First-principles data

tantalum cobalt boride (Ta₃Co₅B₂) (space group #127) was studied in r²SCAN, where its formation energy equals -0.4 eV per atom.

Within r²SCAN, actinium rhodium oxide (AcRhO₃) (space group #62) is found to have a bulk modulus of 175 GPa.

Within r²SCAN, TiW2B4 (space group Immm) is found to have a magnetic moment of 0.0 μB per atom.

the Rb₆As₂TeSe₃S₄(010) surface (space group #11) was studied in r²SCAN, where its surface energy equals 0.2 J/m².

LiCaSi2 (space group Pnma) was studied in r²SCAN+rVV10, where its density equals 2.14 g/cm³, its energy above competing phases equals -10 meV/atom, its cohesive energy equals 3.82 eV/atom and its states at Fermi level equals 0.25 per eV per atom.

The (100) surface of ZrSiO4 (space group I41/amd) was studied in r²SCAN, where its surface energy equals 1.1 J/m².

the Mn-Fe-Ru compound MnFe₂Ru (space group #123) was studied in r²SCAN, where its formation energy equals 0.0 eV per atom.

MnGaBO₅ (space group #14) was studied in r²SCAN+U, where its density equals 5.00 g/cm³.

TiGeMoO₆ (space group #33) was studied in r²SCAN+U, where its density equals 5.61 g/cm³ and its energy above competing phases equals 36 meV/atom.

Within GGA-PBEsol, PrH3 (space group C2/m) is found to have a volume of 10 Å³ per atom.

LiSi₃BO₈ (space group #1) was studied in G₀W₀@r²SCAN, where its calculated excess of the least direct gap over the band gap by G0W0, before the exciton equals 0.10 eV.

Sr₂Ga₆O₉S₂ (space group #155) was studied in r²SCANh, where its magnetic moment equals 0.0 μB per atom.

Within PBEsol+DMFT at 600 K with a fixed double counting, paramagnetic, the Y-Ni compound Y₅Ni₂ (space group #15) is found to have a paramagnet's gap by DMFT of 0.0 eV, a mass enhancement by DMFT of 1.00, an electronic heat capacity coefficient γ by DMFT, per formula unit of 21.2 mJ/(mol K²), a largest instantaneous local moment along one axis by DMFT of 1.01 μB and a paramagnet's largest lasting local moment along one axis by DMFT of 0.00 μB.

Within r²SCAN, Na2Ti3N4 (space group P-3m1) is found to have a magnetic moment of 0.0 μB per atom.

Within r²SCAN, sodium copper manganese selenide (NaCuMnSe₂) (space group #156) is found to have a magnetic moment of 0.0 μB per atom.

Within r²SCAN+rVV10, Te2Se2O3 (space group P21) is found to have a volume of 21 Å³ per atom.